Computed values

Ba2CoGa [No. 160] by MS-B86bl => volume 36.1 Å³ per atom
TaNbCu3Ag3 [P4mm] by PBEsol => formation energy 0.24 eV per atom
Ta5Rh [C2/m] by PBEsol (remark: without LO-TO splitting) => highest zone-center phonon 192 cm⁻¹
PdAuZn [I4mm] by HSE06 => density of states within about 0.2 eV of the Fermi level 0.240 states/eV per atom, mean Fermi velocity 10.52 10⁵ m/s
Sc6As2PSe3 [No. 12], [100] axis strained uniaxially by -1.2% by r2SCAN => density of states within about 0.4 eV of the Fermi level 0.401 states/eV per atom, energy relative to the unstrained cell 1.400 meV/atom, uniaxial stress, positive in tension -1.875 GPa
SrCaBr2 [No. 166], [1-100] axis strained uniaxially by -3% by BLYP => volume 41.2 Å³ per atom
TiV2Au [No. 216] by SevenNet-0 (machine-learned potential) => elastic constant C11 177.4 GPa, elastic constant C12 144.5 GPa, elastic constant C44 -10.76 GPa
YCo2Ag [No. 123], in the ScCo2Ag lattice by r²SCAN+SOC => density of states within about 0.2 eV of the Fermi level 0.595 states/eV per atom, largest spin moment on one atom 1.130 μB, largest orbital moment on one atom, in size 0.069 μB
Li4TiSnN4 [No. 12] by MACE-MPA-0 (machine-learned potential) => shear modulus (Hill average) 78.82 GPa, Young's modulus (Hill average) 191.8 GPa, highest zone-centre vibration of the computed cell 562.0 cm⁻¹, Poisson's ratio (Hill average) 0.217, longitudinal speed of sound in a polycrystal 7.147 km/s, transverse speed of sound in a polycrystal 4.296 km/s
Li2TaBiO6 [No. 146] by MS1 => hole mass (harmonic mean over directions) 2.378 m_e
Na2InGaSe4 [I-4], at 1 GPa by r²SCAN-L => volume 27.6 Å³ per atom
HfSnO4 [Cmmm], -1.5% biaxial strain in the (100) plane by r2SCAN => volume 12.0 Å³ per atom
TiCu2Sb [No. 123] by PET-OMAD-S (machine-learned potential) => formation energy -0.19 eV per atom
BaPd2Sn2 [No. 12] by LDA (remark: doubtful: it includes the strain energy of another functional's geometry) => formation energy -0.73 eV per atom
Li3LaBi2 [P-3m1] by optB88-vdW => lowest optical phonon at the zone centre (negative if imaginary) 64.11 cm⁻¹
Au3GaBi2 [No. 139] by optB88-vdW => density of states within about 0.2 eV of the Fermi level 0.415 states/eV per atom